Simulation summary

| formula | system | functional | d(Sb–O_ligand) [Å] | shortest distance from Sb to a coordinated hydroxide oxygen [Å] | Sb–OH bond length (max) [Å] | d(Sb–OH2) [Å] |
|---|---|---|---|---|---|---|
| Sb(H2SiO4)(OH)2(H2O)⁻ (aq) | seesaw, singlet, ligand bound by 1 O, protonated at O ×2; ligand, in any protonation state: silicate | B3LYP-D4/C-PCM with no outer waters | 2.001 | 2.024 | 2.047 | 2.696 |